Relaxed structures from a DFT study of Zn at the Σ13 (431)[-111] symmetric tilt grain boundary in bcc Mo

They can include metastable forms and reference structures, such as a clean host or a free molecule. Learned potentials proposed many of the starting structures, and made any amorphous part.

A bicrystal and its third vector (Mo159Zn), relaxed in r2SCAN:
160
Lattice="10.9146 0 0.0118 -4.5477 9.2756 -0.0108 0.0273 -0.0159 25.177" pbc="T T T"
Mo 1.443 1.671 0.618
Mo 4.171 1.666 0.619
Mo 6.901 1.668 0.619
Mo 9.628 1.668 0.619
Mo -2.055 4.206 0.886
Mo 0.673 4.207 0.897
Mo 3.401 4.208 0.897
Mo 6.128 4.205 0.895
Mo -2.867 6.836 1.702
Mo -0.14 6.838 1.704
Mo 2.588 6.839 1.714
Mo 5.317 6.836 1.716
Mo -3.893 9.242 2.31
Mo -1.167 9.244 2.317
Mo 1.564 9.244 2.328
Mo 4.294 9.243 2.329
Mo -0.269 2.52 2.933
Mo 2.459 2.518 2.945
Mo 5.188 2.521 2.945
Mo 7.916 2.519 2.945
Mo -1.122 4.974 3.443
Mo 1.606 4.975 3.457
Mo 4.334 4.977 3.456
Mo 7.064 4.974 3.457
Mo -2.054 7.48 4.147
Mo 0.675 7.479 4.147
Mo 3.402 7.477 4.156
Mo 6.135 7.48 4.155
Mo 1.578 0.709 4.776
Mo 4.308 0.708 4.776
Mo 7.032 0.71 4.776
Mo 9.763 0.704 4.769
Mo 0.659 3.211 5.381
Mo 3.387 3.209 5.381
Mo 6.112 3.209 5.379
Mo 8.844 3.208 5.381
Mo -0.222 5.698 5.954
Mo 2.509 5.7 5.971
Mo 5.236 5.697 5.969
Mo 7.965 5.698 5.966
Mo -3.883 8.209 6.624
Mo -1.158 8.211 6.624
Mo 1.572 8.208 6.636
Mo 4.305 8.217 6.632
Mo -0.215 1.421 7.208
Mo 2.514 1.425 7.233
Mo 5.227 1.427 7.25
Mo 7.966 1.42 7.225
Mo -1.14 3.924 7.816
Mo 1.593 3.927 7.831
Mo 4.319 3.925 7.832
Mo 7.043 3.925 7.835
Mo -2.044 6.42 8.437
Mo 0.672 6.433 8.44
Mo 3.405 6.43 8.44
Mo 6.129 6.422 8.441
Mo -2.984 8.925 9.13
Mo -0.249 8.932 9.139
Mo 2.476 8.932 9.144
Mo 5.203 8.928 9.136
Mo 0.689 2.107 9.642
Mo 8.889 2.104 9.648
Mo 3.386 2.131 9.724
Mo 6.164 2.116 9.664
Mo -0.191 4.639 10.272
Mo 2.532 4.693 10.255
Mo 5.237 4.664 10.29
Mo 7.974 4.667 10.273
Mo -1.222 7.069 10.86
Mo 1.509 7.062 10.885
Mo 4.243 7.084 10.882
Mo 6.955 7.073 10.876
Mo 2.517 0.359 11.72
Mo 5.24 0.409 11.701
Mo 7.952 0.408 11.699
Mo -0.19 0.45 11.699
Zn 1.733 2.946 11.939
Mo -1.009 2.955 11.948
Mo 7.196 2.947 11.976
Mo 4.465 2.966 11.986
Mo -3.232 7.575 13.193
Mo -0.497 7.563 13.185
Mo 2.229 7.595 13.207
Mo 4.962 7.598 13.206
Mo 3.052 5.079 13.344
Mo 0.316 5 13.391
Mo -2.451 5.041 13.466
Mo 5.755 5.057 13.485
Mo 1.084 2.399 14.303
Mo 3.809 2.406 14.297
Mo 6.54 2.408 14.299
Mo 9.287 2.409 14.296
Mo 2.109 0.005 14.902
Mo 4.838 -0.008 14.902
Mo 7.572 0.007 14.914
Mo 10.301 -0.001 14.92
Mo -1.503 6.712 15.497
Mo 1.224 6.705 15.503
Mo 3.943 6.718 15.52
Mo 6.676 6.73 15.527
Mo -0.654 4.259 16.012
Mo 2.067 4.252 16.011
Mo 4.796 4.271 16.021
Mo 7.531 4.264 16.036
Mo 0.279 1.76 16.74
Mo 3.008 1.761 16.735
Mo 5.726 1.762 16.733
Mo 8.462 1.764 16.735
Mo -3.354 8.529 17.34
Mo -0.627 8.529 17.331
Mo 2.1 8.53 17.346
Mo 4.829 8.536 17.353
Mo -2.434 6.027 17.939
Mo 0.296 6.024 17.932
Mo 3.019 6.025 17.946
Mo 5.748 6.029 17.949
Mo -1.556 3.541 18.528
Mo 1.171 3.54 18.537
Mo 3.898 3.541 18.538
Mo 6.625 3.541 18.539
Mo 2.109 1.027 19.212
Mo 4.838 1.025 19.213
Mo 7.564 1.029 19.214
Mo 10.293 1.027 19.214
Mo -1.56 7.815 19.789
Mo 1.166 7.814 19.799
Mo 3.893 7.813 19.801
Mo 6.623 7.815 19.801
Mo -0.639 5.311 20.391
Mo 2.088 5.312 20.404
Mo 4.816 5.314 20.406
Mo 7.546 5.314 20.404
Mo 0.274 2.808 21.008
Mo 3.003 2.81 21.016
Mo 5.73 2.809 21.018
Mo 8.458 2.808 21.02
Mo 1.208 0.304 21.723
Mo 3.935 0.304 21.723
Mo 6.663 0.304 21.723
Mo 9.392 0.305 21.722
Mo -2.488 7.122 22.222
Mo 0.24 7.124 22.223
Mo 2.968 7.125 22.235
Mo 5.698 7.124 22.234
Mo -1.566 4.572 22.838
Mo 1.163 4.57 22.85
Mo 3.891 4.571 22.851
Mo 6.619 4.57 22.852
Mo -0.542 2.164 23.45
Mo 2.188 2.164 23.46
Mo 4.916 2.165 23.463
Mo 7.645 2.166 23.462
Mo -4.275 8.81 24.272
Mo -1.548 8.809 24.276
Mo 1.18 8.81 24.284
Mo 3.908 8.81 24.285
Mo -0.776 6.27 24.548
Mo 1.95 6.27 24.56
Mo 4.679 6.272 24.56
Mo 7.409 6.272 24.56
